formula	space group	case	method	remark	result
WCo2Ni	P4/mmm	neutral Co-on-W antisite, 32-atom cell	AM05+SOC	-	density of states within about 0.4 eV of the Fermi level 0.934 states/eV per atom; net spin moment of the cell 6.1 μB; largest spin moment on one atom 1.968 μB; largest orbital moment on one atom, in size 0.140 μB
PtHf6Se2	P-62m	-	PBEsol	-	density of states within about 0.2 eV of the Fermi level 0.496 states/eV per atom; shear modulus (Hill average) 60.29 GPa; Young's modulus (Hill average) 158.6 GPa; elastic constant C11 218.6 GPa; elastic constant C12 99.27 GPa; elastic constant C13 112.5 GPa
Rh3IrP8	P1	-	HSE06	-	formation energy -0.88 eV/atom
Ag7MgBa2	P-4m2	neutral antisite Mg on the Ba sublattice (MgBa), 30-atom cell, from the pure elements	HSE06	doubtful: it includes the strain energy of another functional's geometry	formation energy 1.51 eV
SnSrS2	P21/m	(010) slab, 10.4 Å film	HISS	-	calculated smallest direct gap 1.315 eV
AgCu	R-3m	(11-20) surface, 8.3 Å film	rMS-RPBEl	doubtful: it includes the strain energy of another functional's geometry	surface energy 1.08 J/m2
Au4InSn2	Pbam	(010) surface, 15.6 Å film	HSE06	doubtful: it includes the strain energy of another functional's geometry	surface energy 0.58 J/m2
NiCo8Fe	Pm	Ag substitutional on Fe (AgFe), 1 in 4	PET-OMat-S (machine-learned potential)	-	substitution energy 1.35 eV
Zr6AgIn	Pm-3	neutral Ag vacancy, 32-atom cell, from the pure elements	r2SCAN	-	formation energy 3.10 eV
Al4CO4	Cmc21	S substituting for C, 1 in 4	PET-OMat-S (machine-learned potential)	-	substitution energy 2.34 eV
WSrO4	C2/c	Cd substitutional on W (CdW), 1 in 4	HLE16	-	net spin moment of the cell 4 μB; largest spin moment on one atom 0.842 μB
Mo5B3	Fmmm	Ga substitutional on B (GaB) (10-fold site), 1 in 12	HSE06	-	substitution energy 0.81 eV
ScMnSi	Pnma	-	HISS	-	density of states within about 0.4 eV of the Fermi level 0.377 states/eV per atom; spin polarisation near the Fermi level -55.13 %; largest spin moment on one atom 4.111 μB
ZnAuPdSc	F-43m	(110) slab, 11.3 Å film	HSE06	doubtful: it includes the strain energy of another functional's geometry	surface energy 1.19 J/m2
W3VN4	Pmm2	neutral N vacancy (Vac_N) (next to 2 V and 4 W), 32-atom cell, from the pure elements	PBEsol	-	formation energy 1.21 eV
CaSn3GeO9	C2	-	PBEsol+D3(BJ)	doubtful: it includes the strain energy of another functional's geometry	formation energy -1.75 eV/atom
Co3NbTi2	C2/c	-	HSE06	-	density of states within about 0.4 eV of the Fermi level 0.339 states/eV per atom
InCdTlBr6	P312	(11-20) slab, 14.0 Å film	SG4	-	ionization potential 6.84 eV
CoAgRb2Cl6	P-3m1	(10-10) slab, 17.8 Å film	HSE06	-	surface energy 0.10 J/m2
Cd3S2Te	Imm2	(100) slab, 8.5 Å film	HSE06	-	ionization potential 6.28 eV
Zn4Sr2GeSi3	P-4m2	neutral H interstitial (H_i), 30-atom cell	HSE06	-	density of states within about 0.4 eV of the Fermi level 0.146 states/eV per atom
TlLiCl4	C2/m	freestanding sheet, 3 layers	HSE06+D3	doubtful	hole mass (harmonic mean over directions) 1.391 m_e
TaWSi4	C2/m	neutral Si vacancy (next to 5 Si, 2 Ta and 3 W), 36-atom cell, from the pure elements	BLYP	doubtful: it includes the strain energy of another functional's geometry	formation energy 1.34 eV
InTi4GeN2	P-6m2	(11-20) slab, 6.0 Å film	vdW-DF3-opt1	-	work function 3.85 eV
SiGe	C2	(100) slab, 3.5 Å film, hydrogen-capped	MS-PBEl	-	electron affinity 2.32 eV
NiBiF6	R-3	Mn substitutional on Ni (MnNi), 1 in 4	HSEsol	-	largest spin moment on one atom 2.672 μB
SnRhZrLi	F-43m	Ni substitutional on Rh (NiRh), 1 in 8	vdW-DF-C09	doubtful: it includes the strain energy of another functional's geometry	substitution energy 1.68 eV
Al8P7As	Amm2	Hg substitutional on Al (HgAl) (site 6 of 6), 1 in 16	r2SCAN+rVV10	-	substitution energy 2.65 eV
Ga2PtRh3	P2/m	neutral antisite Rh on the Ga sublattice (RhGa), 24-atom cell	r2SCAN	-	density of states within about 0.4 eV of the Fermi level 0.809 states/eV per atom
NiRh5S8	I-4m2	neutral antisite Ni on the S sublattice (NiS) (next to 1 Ni and 3 Rh), 28-atom cell, from the pure elements	r2SCAN	-	formation energy 3.11 eV
TaZr2TiSe8	C2/m	Br substitutional on Se (BrSe) (site 1 of 4), 1 in 16	MS1	-	density of states within about 0.4 eV of the Fermi level 0.289 states/eV per atom
CoZrGe	P4/nmm	(001) slab, 6.4 Å film	r2SCAN+SOC	-	density of states within about 0.2 eV of the Fermi level 0.318 states/eV per atom; largest spin moment on one atom 1.039 μB; largest orbital moment on one atom, in size 0.048 μB